Within r2SCAN, the (101̄1) face of YPd₂In (P6₃/mmc) is found to have a surface energy of 1.33 J/m2.

The (111) face of ScAsS (P4/nmm) was studied in r²SCAN+rVV10, where its surface energy equals 0.82 J/m2.

The (100) face of Ga₄Sb₃As (P4̄3m) was studied in r²SCAN+rVV10, where its surface energy equals 0.91 J/m2.

Within r2SCAN, the (312̄) face of Fe₂Ni₅ (C2/c) is found to have a surface energy of 2.26 J/m2.